Simulation summary

We ran r2SCAN+rVV10 on Sb substituting for Se (site 1 of 3) in PdGeSe3 in C2/m (1 in 18) and found that its net magnetic moment of the simulation cell (spin only) is 1 Bohr magnetons and its maximum spin magnetic moment on a single atom is 0.331 Bohr magnetons.
We ran PBEsol on the (110) surface of Sn4BiTe5 in I4/m (21.1 Å film) and found that its WF is 3.80 eV.
We ran HSE06 on a (112̄0)-oriented Y₂C surface in P3̄m1 (7.1 Å slab) (remark: doubtful: it includes the strain energy of another functional's geometry) and found that its surface energy γ is 1.15 J m-2.
We ran r2SCAN+rVV10 on In(Pb) in PbClBr in Pnma (1/8 substitution) and found that its net magnetic moment of the simulation cell (spin only) is 1 Bohr magnetons and its maximum spin magnetic moment on a single atom is 0.389 Bohr magnetons.
When BaLa₂Zn₃ in P4/mmm is calculated with optB88-vdW (remark: doubtful: it includes the strain energy of another functional's geometry), the enthalpy of formation is -0.26 eV/atom.
We ran optB86b-vdW on W₃RuIr₂ in P4/mmm (remark: doubtful: it includes the strain energy of another functional's geometry) and found that its enthalpy of formation is -0.17 eV/atom.
We ran HSE06 on a neutral Fe vacancy in FeVO4 in Imma (24-atom cell) and found that its computed width of the largest electronic gap close to E_F is 0.711 eV, its computed E_gap (HOMO-LUMO) is 0.000 eV, its net magnetic moment of the simulation cell (spin only) is 4 Bohr magnetons and its maximum spin magnetic moment on a single atom is 3.125 Bohr magnetons. As measured, undoped FeVO4 (phase I, P-1) has a band gap of 2.1 eV.
When LaScAl2O6 in P4/mmm is calculated with MACE-MPA-0 (machine-learned potential), the mixing energy relative to LaAlO₃ and ScAlO₃ in the Pm3̄m structure is 15.02 meV/atom.
We ran r2SCAN on Cd(Al) in Nb₄AlC₃ MAX phase (with 25% cadmium) and found that its unit-cell parameter a is 3.145 angstrom, its lattice constant c is 24.47 angstrom, its ⟨d_NN⟩ (dopant site, 12-fold coordination) is 3.112 angstrom and its change in cell volume per atom is 0.992 %.
When Bi(Ge) in wurtz-stannite Li₂CdGeO₄ (1/4 substitution) is calculated with revTPSS, the net magnetic moment of the simulation cell (spin only) is 1 Bohr magnetons and the maximum spin magnetic moment on a single atom is 0.180 Bohr magnetons.
When a (100)-oriented Zr₃SiO surface in Cmcm (5.2 Å slab) is calculated with r2SCAN+SOC, the density of electronic states g(E) within roughly 0.2 eV on either side of the Fermi level is 0.560 states/eV per atom.
We ran HSE06 on Sr2SnTe3 in C2/c and found that its enthalpy of formation is -1.36 eV/atom.
We ran DD-RSH-CAM on K₂TaNbO₆ in Cm and found that its computed width of the largest electronic gap close to E_F is 4.571 eV and its computed E_gap (HOMO-LUMO) is 4.571 eV. Experiment gives KTa0.5Nb0.5O3 (alloy) a band gap of 3.6 eV.
When Pb(Mg) in MgRu₂Ge₂ in I4/mmm (1/5 substitution) is calculated with r2SCAN, the unit-cell parameter a is 4.256 angstrom, the lattice constant c is 9.481 angstrom, the ⟨d_NN⟩ (dopant site, 18-fold coordination) is 3.257 angstrom and the change in cell volume per atom is 1.371 %.
When a (101̄1)-oriented Sr₂Ca₂Zn₃ surface in R3̄m (8.9 Å slab) is calculated with r2SCAN, the surface energy γ is 0.64 J m-2.
When a (001)-oriented Mg₅In₂Sn₂ surface in C2/m (18.5 Å slab) is calculated with r2SCAN, the average nearest-neighbor distance ⟨d_NN⟩ is 3.043 angstrom, the film thickness (nucleus to nucleus) is 16.91 angstrom and the closest atom–atom distance is 3.005 angstrom.